dielectric-dependent range-separated hybrid r2SCAN gives free-standing 2H-MoS2 monolayer with Cl replacing one S atom and a neighbouring S atom missing from the same plane a thermodynamically stable charge state with the Fermi level at mid-gap of 0.00 e, a most positive stable charge state of 1 e and a lowest thermodynamically stable charge state of -1 e. r2SCAN+rVV10 gives substrate-free 1L 2H-MoSe2 with one Bi adatom a thermodynamically stable charge state with the Fermi level at mid-gap of 0.00 e. dielectric-dependent range-separated hybrid r2SCAN predicts that C on Se's site in free-standing monolayer 2H-WSe2 has a thermodynamically stable charge state with the Fermi level at mid-gap of 0.00 e, a most positive stable charge state of 0.00 e and a lowest thermodynamically stable charge state of -1 e. DFT-HSE06 gives an interstitial sulfur atom inside an isolated WS2 monolayer (2H polytype) with both in-plane lattice constants expanded by 4% (remark: a charge is only barely stable) a thermodynamically stable charge state with the Fermi level at mid-gap of 0.00 e, a most positive stable charge state of 1 e and a lowest thermodynamically stable charge state of 0.00 e. rev-vdW-DF2 gives Cu on Sn's site in free-standing monolayer 1T-SnS2 (remark: a further charge may be stable) a thermodynamically stable charge state with the Fermi level at mid-gap of 0.00 e.